Computed values

the Ba2HgSb2(100) surface (space group Cmc21, no. 36) (7.3 Å thick film) was studied in PBEsol, where its surface energy equals 0.6 J/m2. Within HSE06, PdAuIn2 (space group P4/mmm) (remark: doubtful: it includes the strain energy of another functional's geometry) is found to have an energy of formation of -0.4 eV/atom. The (100) surface of CeIrGe3 (space group I4mm) (8.7 Å film) was studied in r2SCAN (remark: doubtful: it includes the strain energy of another functional's geometry), where its surface energy equals 1.1 J/m2. FeCo4 (space group R-3m) was studied in PBEsol+SOC, where its density of states within about 0.2 eV of the Fermi level equals 1.157 states/eV per atom, its largest spin moment on one atom equals 2.607 μB and its largest orbital moment on one atom, in size equals 0.068 μB. Within HSE06, substitutional tantalum on the calcium site in K2NiF4-type Ca2SiO4 (sublattice concentration 1/10) (remark: doubtful: two programs disagree under PBEsol) is found to have a largest spin moment on one atom of 1.444 μB. CoCu5Pd3 (space group Imm2) was studied in PBEsol, where its net moment equals 0.2 μB/atom. Within r2SCAN, SrCuCo2F8 (space group Cmmm) is found to have a volume of 13 Å³/atom. Within HSE06+D3(BJ), a two-dimensional crystal of HfZr2S3Se3 (space group Cm, no. 8) (2-layer slab) is found to have a calculated band gap of 1.4 eV. YbNi2AsP (space group Fmm2, no. 42) was studied in HSE06, where its density of states within about 0.4 eV of the Fermi level equals 0.357 states/eV per atom and its energy of mixing from YbNi2P2 and YbNi2As2 in the I4/mmm structure equals 10.40 meV/atom. Within PBEsol+DMFT, CoNi2Se4 (space group C2/m, no. 12) is found to have a largest lasting moment of a d shell in the paramagnet of 0.246 μB, a largest instantaneous moment of a d shell of 1.432 μB and a mass enhancement of the quasiparticles of 1.370. Within PBEsol, the FeCo5(10-10) surface (space group P-62m, no. 189) (14.8 Å thick film) is found to have a surface energy of 2.8 J/m2. Mg3Ni2O6 (space group I4/mmm, no. 139) was studied in PBEsol, where its net moment equals 0.1 μB/atom.